When orthorhombic SnHfSrRaO6 (Pmmm) is calculated with HSE, the ΔHf is -2.80 eV/atom.

We ran PBEsol, Reuss's bound at 300 K on trigonal MoW2 (P-3m1) and found that its BR (300 K, PBEsol) is 304 GPa.

When tetragonal CuZrSiAs (P4/nmm) is calculated with phonons alone in PBEsol, at 300 K, the electron mean free path at 300 K is 18.1 nm.

We ran HSE on InGa4AsP4 (Imm2) and found that its ΔHf is -0.46 eV/atom.

We ran r²SCAN on cubic Pa3Te (Pm-3m) and found that its theoretical bandgap energy is 0.00 eV.

When triclinic PtY6Br10 (P-1) is calculated with HSE, the theoretical bandgap energy is 1.11 eV.

We ran r²SCAN, from the Fermi surface on La2C2H (C2/c) and found that its mean intraband plasma frequency is 2.27 eV.

We ran HSE on Sc4N2S3 (C2/m) and found that its theoretical minimum direct energy gap is 2.40 eV.